amorphous SiO2 with a surface concentration of 1.4 free –OH sites/nm², etch step (*O)SiF3 + HF(g) → *OH + SiF4(g) (HF breaking the last Si-O back bond, with a neighbouring group of the surface as the proton's relay; once the site has reacted with 2 HF), Si site with initial Si-F bond lengths of 1.56, 1.57 and 1.58 Å and Si-O of 1.59 Å, cleavage of the 1.59 Å bond, 1.45 nm² surface cell; HSE06-D3(BJ)//r2SCAN+rVV10 with a ωB97M-V cluster correction (remark: r2SCAN+rVV10 missed its lab check on barriers; a higher saddle may lie on the way; one patch of a glass that a learned potential made; one site of one small amorphous model; the saddle covers only a later part of the step; the saddle covers only part of the step; the surface is metastable, as it has a lower form); E_a,rev (from adsorbed products): 1.89 eV